Q: What does r2SCAN give for orthorhombic perovskite O₃ScSm?
A: The ΔE(VB1–VB2) is 0.00 eV.